{"formula": "Nb3Ni6Al2", "sg": "Im-3m, #229", "xc": "r²SCAN", "energy of formation [eV per atom]": -0.37}